GGA-PBEsol predicts that the (110) face of tetragonal Sc2RuIn (space group P4/mmm) (6.9 Å thick layer) has a surface energy of 1.63 J m⁻².
PET-OMAD-S (machine-learned potential) predicts that the (11-20) face of hexagonal La2Pd2SiAs (space group P-6m2) (10.7 Å thick layer) has a surface energy of 1.17 J m⁻².